Simulation summary

ordered Ti4Al2.5Ga0.5 [#71] | r²SCAN | formation energy: -0.43 eV/atom